Computed values

crystal	space group	system	theory	result
Hg8Nb8O25Se3	P-4	-	r2SCAN meta-GGA	magnetic moment 0.00 Bohr magnetons per atom
RbRh2P2	I4/mmm	wavelength: 633, thickness: 10	r²SCAN+rVV10, from the optical spectrum	Drude plasma frequency 3.48 eV
LaHgI3Br2	Pm	-	r²SCAN+rVV10	magnetic moment 0.00 Bohr magnetons per atom
PdP4	C2/m	-	r2SCAN meta-GGA	formation energy -0.18 eV atom⁻¹